First-principles data

HSE06 on r2SCAN geometries gives an ordered alloy with yttrium at a site fraction x = 1/8 on the aluminum sublattice of AlN (aluminum nitride) (P63mc) (wurtzite structure, neutral Al7YN8 cell of symmetry P3m1, in shear on (10-10) along [-12-10], other stresses relaxed) (remark: on a coarse k-mesh that may miss the band edges) a band gap at the r2SCAN peak stress (highest occupied to lowest unoccupied level, zero if the solute adds carriers) of 4.06 eV.

HSE06 on r2SCAN geometries gives an ordered alloy with B on 1 of 16 Si sites in Si (Fd-3m) (neutral Si15B cell of symmetry F-43m, in shear on (111) along [11-2], other stresses relaxed) (remark: on a coarse k-mesh that may miss the band edges) a band gap at the r2SCAN peak stress (highest occupied to lowest unoccupied level, zero if the solute adds carriers) of 0.00 eV.

r2SCAN gives hexagonal GaN (gallium nitride) (P63mc) (wurtzite structure, under a constant hydrostatic tension of 2 GPa, in tension along [0001], other stresses relaxed, stress and strain counted from the hydrostatic state) (remark: on a k-mesh that may miss the band edges) a calculated band gap at 12.5% tensile strain of 0.97 eV, a calculated band gap at 13.2% tensile strain of 0.93 eV, a calculated band gap at 13.8% tensile strain of 0.92 eV, a calculated band gap at 14.4% tensile strain of 0.91 eV and a calculated band gap at 15% tensile strain of 0.92 eV.

r2SCAN predicts that cleavage fracture on (100) planes in monoclinic HfO2 (hafnium oxide) (P21/c) (baddeleyite structure, axes a < b < c, β = 100°, cut between atomic planes 0.72 Å apart, with O outermost on both sides) (remark: on a k-mesh that may miss the band edges) has a calculated bandgap at a rigid opening displacement of 0.15 Å of 4.18 eV, a calculated bandgap at a rigid opening displacement of 0.3 Å of 3.90 eV, a calculated bandgap at a rigid opening displacement of 0.45 Å of 3.70 eV, a calculated bandgap at a rigid opening displacement of 0.6 Å of 3.57 eV, a calculated bandgap at a rigid opening displacement of 0.8 Å of 3.45 eV and a calculated bandgap at a rigid opening displacement of 1.05 Å of 3.38 eV.

r2SCAN gives monoclinic Ga2O3 (gallium oxide) (C2/m) (β-gallia-type structure, axes b < c < a, β = 104°, in hydrostatic tension) (remark: on a k-mesh that may miss the band edges; past the peak, where the crystal may have given way; past the first instability in r2SCAN) a calculated bandgap under an average linear strain of 5% of 2.51 eV.

r2SCAN predicts that hexagonal SiC (P63mc) (4H polytype, in tension along [0001], other stresses relaxed) (remark: on a coarse k-mesh that may miss the band edges) has an energy gap Eg at the strain of maximum r2SCAN stress of 1.99 eV.

HSE06 gives the Σ7 (321)[-111] symmetric tilt grain boundary in rock-salt MgO (remark: from thin grains and few k-points, so it can be tenths of an eV off; the two grains' band edges are offset, which narrows the gap) a calculated band gap of 4.69 eV, a highest occupied eigenvalue relative to the bulk VBM of 0.51 eV and a lowest unoccupied level minus the bulk CBM of -1.31 eV.

r2SCAN gives cleavage on the (111) plane of NaCl (Fm-3m) (cut between atomic planes 1.62 Å apart, with Na outermost on one side and Cl on the other) (remark: on a k-mesh that may miss the band edges) a calculated bandgap at a rigid opening displacement of 1.4 Å of 2.23 eV, a calculated bandgap at a rigid opening displacement of 1.47 Å of 2.01 eV, a calculated bandgap at a rigid opening displacement of 1.9 Å of 0.77 eV, a calculated bandgap at a rigid opening displacement of 2.6 Å of 0.00 eV and a calculated bandgap at a rigid opening displacement of 3.6 Å of 0.00 eV.